First-principles data

Task: estimate the PET-OMat-S (machine-learned potential) result for UBiTe (P4/nmm) ((001) in-plane biaxial strain of +2%).
Answer: energy relative to the unstrained cell 8.506 meV/atom and mean in-plane stress, positive in tension 2.143 GPa

Task: estimate the Tersoff (force field) result for ordered Si0.5Ge0.5 (P-6m2) ((10-10) in-plane biaxial strain of +1.5%).
Answer: energy relative to the unstrained cell 5.433 meV/atom and mean in-plane stress, positive in tension 2.671 GPa

Task: estimate the PET-OMat-S (machine-learned potential) result for ScPdCu3Ni (R3m) ((0001) in-plane biaxial strain of +1.5%).
Answer: energy relative to the unstrained cell 4.114 meV/atom and mean in-plane stress, positive in tension 3.179 GPa

Task: estimate the Tersoff (force field) result for CSi5 (R32) (ε_biax = +1% in the (0001) plane, all other strains zero).
Answer: energy relative to the unstrained cell 3.147 meV/atom and mean in-plane stress, positive in tension 3.117 GPa

Q: What does MACE-MPA-0 (machine-learned potential) give for Y6CP2S3 (C2/m) (sheared by +4.5% between the [100] and [010] axes)?
A: The energy relative to the unstrained cell is 6.614 meV/atom and the shear stress is 2.225 GPa.

Task: estimate the PET-OMat-S (machine-learned potential) result for Y5Ti3N8 (R-3m) (-0.8% uniaxial strain parallel to [1-100]).
Answer: energy relative to the unstrained cell 0.787 meV/atom and uniaxial stress, positive in tension -2.477 GPa

Task: estimate the GFN1-xTB (tight binding) result for TiVN2 (C2/m) (-0.75% uniaxial strain along [001]).
Answer: energy relative to the unstrained cell 0.111 meV/atom and uniaxial stress, positive in tension -1.180 GPa

Q: What does PET-OMat-S (machine-learned potential) give for Nb2TiN3 (Immm) (+1.5% biaxial strain in the (100) plane)?
A: The energy relative to the unstrained cell is 7.273 meV/atom and the mean in-plane stress, positive in tension is 7.012 GPa.

Task: estimate the SevenNet-l3i5 (machine-learned potential) result for YbPt5 (Cm) ((001) in-plane biaxial strain of -1%).
Answer: energy relative to the unstrained cell 2.659 meV/atom and mean in-plane stress, positive in tension -2.275 GPa

Q: What does GFN1-xTB (tight binding) give for Pb6SSe4Te (P3m1) ((0001) in-plane biaxial strain of +1.2%)?
A: The energy relative to the unstrained cell is 1.736 meV/atom and the mean in-plane stress, positive in tension is 0.883 GPa.

Task: estimate the SevenNet-0 (machine-learned potential) result for Zr6N (P-31m) (+0.5% uniaxial strain parallel to [11-20]).
Answer: energy relative to the unstrained cell 0.049 meV/atom and uniaxial stress, positive in tension 0.137 GPa

Q: What does PET-MAD-S 1.6 (machine-learned potential) give for niggliite (PtSn) (sheared by +2.4% between the [11-20] and [1-100] axes)?
A: The energy relative to the unstrained cell is 0.947 meV/atom and the shear stress is 0.667 GPa.

Task: estimate the PET-OMat-S+D3(BJ) (machine-learned potential) result for hafnium(IV) oxide (Pca21) (-1.5% uniaxial strain parallel to [001]).
Answer: energy relative to the unstrained cell 2.627 meV/atom and uniaxial stress, positive in tension -5.037 GPa

Task: estimate the SevenNet-0 (machine-learned potential) result for Ta8Nb2Pd (C2/m) (-1.6% uniaxial strain parallel to [010]).
Answer: energy relative to the unstrained cell 0.948 meV/atom and uniaxial stress, positive in tension -1.050 GPa

Q: What does MACE-MPA-0 (machine-learned potential) give for ordered In0.6Al0.4P0.6Sb0.4 (Imm2) (ε = +1% along [100], all other strain components zero)?
A: The energy relative to the unstrained cell is 0.873 meV/atom and the uniaxial stress, positive in tension is 1.011 GPa.

Task: estimate the PET-OMat-S (machine-learned potential) result for ordered Hf0.5Ti0.5O2 (P-421m) ((001) in-plane biaxial strain of +0.5%).
Answer: energy relative to the unstrained cell 0.601 meV/atom and mean in-plane stress, positive in tension 1.648 GPa